* (110)-oriented Li4SrN2 surface (I4_1/amd), 5.4 Å thin film: DFT (PBEsol) mean nearest-neighbor separation 1.969 angstrom, slab thickness d between the centres of the outermost atoms 5.257 angstrom, shortest interatomic distance 1.815 angstrom
* BN (P-6m2), sheet, 4 layers: rev-vdW-DF2 mean nearest-neighbor separation 1.449 angstrom, geometric thickness (center to center of the outermost atoms) 9.794 angstrom, average layer spacing d_avg 3.264 angstrom
* (11-20)-oriented FeCo6 surface (R-3m), 3.7 Å thin film: DFT (PBEsol) mean nearest-neighbor separation 2.304 angstrom, slab thickness d between the centres of the outermost atoms 2.391 angstrom, shortest interatomic distance 2.226 angstrom
* (001)-oriented rutile-type iridium(IV) oxide surface, 7.9 Å thin film: DFT (PBEsol) mean nearest-neighbor separation 1.924 angstrom, slab thickness d between the centres of the outermost atoms 6.343 angstrom, shortest interatomic distance 1.891 angstrom
* (010)-oriented FeB-type YNi surface (Pnma), 8.1 Å thin film: DFT (PBEsol) mean nearest-neighbor separation 2.545 angstrom, slab thickness d between the centres of the outermost atoms 6.010 angstrom, shortest interatomic distance 2.348 angstrom
* YTaO4 (yttrium orthotantalate) (P2_1), (001) facet, 16.1 Å thin film: DFT (PBE) mean nearest-neighbor separation 2.033 angstrom, slab thickness d between the centres of the outermost atoms 15.08 angstrom, shortest interatomic distance 1.950 angstrom
* NbWS4 (Pmma), atomically thin sheet, number of layers: 1: r2SCAN+D3(BJ) mean nearest-neighbor separation 2.419 angstrom, geometric thickness (center to center of the outermost atoms) 3.124 angstrom, lattice parameter a 3.263 angstrom, b 5.664 angstrom
* TiSnSe4 (P2/m), sheet, 2 layers: PBE+D3(BJ) mean nearest-neighbor separation 2.591 angstrom, geometric thickness (center to center of the outermost atoms) 9.197 angstrom, average layer spacing d_avg 6.009 angstrom